Calculated properties

- magnesium mercury sulfide (Mg3HgS4) [Pmn21, #31]: DFT-HSE06 electronic permittivity 4.40, refractive index 2.10, birefringence 0.027, reflectance below the gap 0.126, electronic polarisability 23.8 Å³ per formula unit
- Zn3(BO3)2 [P-1, #2], electrons as charge carriers: r²SCAN with spin–orbit coupling Seebeck coefficient at 300 K (doping 1e+18 per cm³) -391 μV/K, Seebeck coefficient at 300 K (doping 1e+19 per cm³) -201 μV/K, Seebeck coefficient at 300 K (doping 1e+20 per cm³) -62 μV/K
- MgZnTe2 [Pmn21], holes: r²SCAN with spin–orbit coupling highest power factor over relaxation time (300 K) 6.7 ×10¹⁰ W/(m K² s), highest power factor over relaxation time (600 K) 19 ×10¹⁰ W/(m K² s), highest power factor over relaxation time (900 K) 32 ×10¹⁰ W/(m K² s)
- Li2NiO2 [Immm], at 600 K: r²SCAN+U lattice thermal conductivity within one 100 nm grain (a) 20 W/(m K), lattice thermal conductivity within one 100 nm grain (b) 5.1 W/(m K), lattice thermal conductivity within one 100 nm grain (c) 6.4 W/(m K)
- ordered Ba0.8Sr0.2S [Immm, #71], for T = 600 K: r²SCAN+rVV10 lattice thermal conductivity within one 100 nm grain (a) 1.7 W/(m K), lattice thermal conductivity within one 100 nm grain (b) 1.6 W/(m K), lattice thermal conductivity within one 100 nm grain (c) 1.3 W/(m K)
- NASICON-type RbHf2(PO4)3, for T = 300 K: DFT-r2SCAN lattice thermal conductivity 1.4 W/(m K), isotopically pure lattice thermal conductivity 1.4 W/(m K), lattice thermal conductivity in 100 nm grains 1.2 W/(m K), lattice thermal diffusivity 0.71 mm²/s, isochoric heat capacity 1.90 MJ/(m³ K), heat capacity weighted anharmonic linewidth percent of frequency 4.1
- tantalum arsenide (TaAs2) [C2/m, #12], electrons as charge carriers: HSE06 with spin–orbit coupling Seebeck coefficient at 900 K (doping 1e+18 per cm³) -35 μV/K, Seebeck coefficient at 900 K (doping 1e+19 per cm³) -39 μV/K, Seebeck coefficient at 900 K (doping 1e+20 per cm³) -73 μV/K, Seebeck coefficient at 900 K (doping 1e+21 per cm³) -69 μV/K
- HoTl [Pm-3m]: DFT-r2SCAN vibrational free energy (50 K) 11 meV/atom, vibrational free energy (100 K) 0.0 meV/atom, vibrational free energy (200 K) -38 meV/atom, vibrational free energy (298 K) -89 meV/atom, vibrational free energy (600 K) -288 meV/atom, vibrational free energy (1000 K) -612 meV/atom